LiOsF$_{6}$ (No. 148) by r2SCAN+rVV10 (remark: doubtful: it relaxed to a cell whose proportions differ from the given one's by over 8%) → ΔE$_{f}$ -2.38 eV/atom
SnO2 (P63/mmc) by r2SCAN → ΔE$_{f}$ -1.35 eV/atom [experimental value: SnO2 (tetragonal, P42/mnm): formation enthalpy -577.63 kJ/mol, or -1.9956 eV/atom (298 K)]
Pt$_{4}$Au$_{5}$ (No. 139) by SG4 (remark: doubtful: it includes the strain energy of another functional's geometry) → ΔE$_{f}$ 0.06 eV/atom
RaSb2O6 (P-31m) by HSE06 → ΔE$_{f}$ -1.89 eV/atom